When Sr3Bi3Ge3O2H2Se9F (space group C2/m) is calculated with r2SCAN+rVV10, the atomic volume is 23.8 Å3/atom.
We ran HSE06 on Gd3LuTi4O14 (space group R-3m) and found that its calculated lowest direct bandgap is 4.48 eV.
When La3SbO7 (space group Cmcm) is calculated with r2SCAN, the hole self-trapping energy is 0.58 eV and the depth of the in-gap state of the self-trapped hole is 2.13 eV.
We ran r2SCAN on MoTa8Sr15O24N8 (space group P1) and found that its incompressibility is 124 GPa.